First-principles data

Within LDA on r²SCAN+rVV10 geometries, an unsupported 2-cation-layer (111) slab cleaved from ferroelectric o-ZrO2 (Pca21) (polarized along c, with F⁻ adsorbates on the positive surface and fluorine substituted for oxygen on the negative, each at a coverage of 1 per 46 Å²) (remark: not checked against measurements) is found to have a surface energy σ (mean of both faces, relative to the crystal and free HF and H2O at 0 K) of 0.9 J m⁻², a total energy referenced to the monoclinic (P21/c) bulk crystal and isolated HF and H2O at T = 0 K of 706.2 meV per cation, an energy of the parent bulk crystal relative to the bulk monoclinic (P21/c) phase of 40.1 meV per cation, an energy change relative to the clean slab per surface charge pair added, with HF uptake and H2O release (negative if favourable) of -2.717 eV and a vacuum level offset ΔE_vac (positive polar face minus negative polar face) of 0.51 eV.

an unsupported 6-cation-layer (101) slab cleaved from ferroelectric o-HfO2 (Pca21) ([001] polar axis, 1×2 in-plane supercell, 1 extra O²⁻ on the positive surface and 1 missing from the negative surface per 73 Å²) was studied in one-shot HSE06 on r²SCAN+rVV10 orbitals and geometries (remark: not checked against measurements), where its surface energy σ (mean of both faces) equals 1.7 J m⁻², its ΔE_tot w.r.t. the bulk P21/c phase equals 726.6 meV per cation, its energy of the parent bulk crystal relative to the bulk monoclinic (P21/c) phase equals 71.9 meV per cation, its reaction energy per pair of charges placed on the surfaces, relative to the clean slab (negative if favourable) equals -1.852 eV and its change in ionization potential relative to the bare film (from the bulk VBM, averaged over both surfaces) equals 0.14 eV.

a slab model of the monoclinic Hf0.5Zr0.5O2 (110) surface (P21/c, free-standing, 8 cation layers) (alternating Hf/Zr layers, coverage of 3 H2O per 38 Å² surface cell on each side) was studied in LDA on r²SCAN+rVV10 geometries (remark: the same calculation in r2SCAN+rVV10 missed its lab check), where its surface energy σ (mean of both faces, relative to the crystal and free H2O at 0 K) equals -0.6 J m⁻² and its integral adsorption energy per H2O, starting from the uncovered film (negative for exothermic uptake) equals -1.817 eV.

a free-standing (100) film of 8 cation layers cut from rock salt (Fm-3m) MgO (2×2 cell, with 4 H2O taken up on each face per 35 Å² cell) was studied in r²SCAN+rVV10 (remark: this method missed its lab check), where its surface energy σ (mean of both faces, relative to the crystal and free H2O at 0 K) equals -0.5 J m⁻² and its integral adsorption energy per H2O, starting from the uncovered film (negative for exothermic uptake) equals -0.984 eV.

a free-standing (100) film of 6 cation layers cut from brookite (Pbca) TiO2 (indexed on a 9.2 × 5.4 × 5.1 Å cell, with 1 × (O added as a peroxide) on each face per 28 Å² cell) was studied in one-shot HSE06 on r²SCAN+rVV10 orbitals and geometries (remark: not checked against measurements), where its surface energy σ (mean of both faces, relative to the crystal and free O2 at 0 K) equals 1.4 J m⁻², its reaction energy per O added to the bare film as a peroxide from O2 (negative if favourable) equals 0.673 eV and its change in ionization potential relative to the bare film (from the bulk VBM, averaged over both surfaces) equals 0.09 eV.

a free-standing (101) film of 6 cation layers cut from rutile (P42/mnm) SnO2 (with 1 NH3 taken up on each face per 27 Å² cell) was studied in r²SCAN on r²SCAN+rVV10 geometries (remark: not checked against measurements), where its surface energy σ (mean of both faces, relative to the crystal and free NH3 at 0 K) equals 0.7 J m⁻², its energy with respect to bulk rutile (P42/mnm) and gas-phase NH3 at 0 K equals 203.7 meV per cation and its integral adsorption energy per NH3, starting from the uncovered film (negative for exothermic uptake) equals -1.702 eV.

The (011) surface of Rh2Si in Pnma (outer planes as cut: Rh2/Rh2/Rh2/Rh2 at depths of 0.0/0.9/1.3/2.2 Å, axes: 5.5 × 3.9 × 7.4 Å) was studied in optB88-vdW//rev-vdW-DF2 (remark: not checked against measurements), where its surface energy σ (at mid-range chemical potentials) equals 3.1 J m⁻².

a free-standing (0001) film of 8 cation layers cut from α (corundum, R-3c) Al2O3 (indexed on a 4.8 × 4.8 × 13.0 Å cell, at -2% biaxial strain, bare) was studied in LDA on r²SCAN+rVV10 geometries (remark: not checked against measurements), where its surface energy σ (mean of both faces, relative to the equally strained crystal) equals 2.3 J m⁻², its energy relative to the bulk α (corundum, R-3c) phase without strain equals 359.9 meV per cation, its energy of the equally strained crystal that it was cut from relative to the bulk α (corundum, R-3c) phase without strain equals 25.2 meV per cation and its absolute value of the vacuum-level discontinuity across the film equals 0.00 eV.